DFT results

| compound | symmetry | method | remark | magnetic moment [μB per atom] |
|---|---|---|---|---|
| IrV2O6 | Cmmm | r2SCAN meta-GGA | - | 0.12 |
| FeRh2H | Immm | r2SCAN meta-GGA | - | 1.02 |
| K4BN2Cl | P21 | r2SCAN meta-GGA | - | 0.00 |
| Sr2CuNiCoFeN4 | P4mm | r2SCAN meta-GGA | the magnetic order is undecided | 0.01 |